InAlP2 (space group P-4m2) in which Ge replaces 3.12% of the In atoms (3.4×10²⁰ cm⁻³), ordered alloy, periodic array of neutral dopants, at the undoped r2SCAN lattice, no spin-orbit coupling / TASK on r²SCAN geometries (remark: not checked against measurements) / energy of the conduction valley at 0.21 of the way from Γ to Z relative to the band edge (undoped host) 0.113 eV / change on doping in the energy of the conduction valley at 0.21 of the way from Γ to Z relative to the band edge 0.060 eV / energy of the conduction valley at R relative to the band edge (undoped host) 0.117 eV / change on doping in the energy of the conduction valley at R relative to the band edge 0.085 eV